## Al-terminated Ni₂Al₃(101̄1) with an adsorbed F atom
detailed balance with unit sticking on r2SCAN+rVV10//rev-vdW-DF2 results
remark: the same calculation in rev-vdW-DF2 missed its lab check on binding energies
log10 of the desorption rate constant in s⁻¹ at 200 °C: -47.7
log10 of the desorption rate constant in s⁻¹ at 300 °C: -36.9
log10 of the desorption rate constant in s⁻¹ at 400 °C: -29.2

## InSb (space group F-43m) doped with 2.3×10²⁰ cm⁻³ Se occupying 1.56% of the Sb sublattice, periodically repeated neutral impurity, at the pure host's r2SCAN+rVV10 lattice constants, SOC not included
r2SCAN meta-GGA results
remark: the same calculation in HSE06 missed its lab check
theoretical doping-induced band gap change between the host-like band edges: -0.069 eV

## a-InZnO (In:Zn = 1:2), In atom (bonded to 5 O; 2.46 Å from the defect) at interstitial H (charge +1; as a hydroxyl; nearest metals Zn at 2.2 Å, In at 2.5 Å, In at 2.7 Å, Zn at 2.8 Å and Zn at 2.9 Å)
r2SCAN meta-GGA results
remark: such values missed their lab check, which had only other elements; a learned potential made the glass
QCC C_Q for In-115: -93 MHz
asymmetry parameter of the nuclear quadrupole interaction: 0.50

## B1 magnesium oxide, Mg-site Li adjacent to a Mg vacancy, Q = -1, S = 1, pseudo-C2v symmetry
PBEsol on HSE06 geometries results
total net spin on lithium atoms: -0.01 electrons
total net spin on magnesium atoms: -0.01 electrons
total net spin on oxygen atoms: 2.02 electrons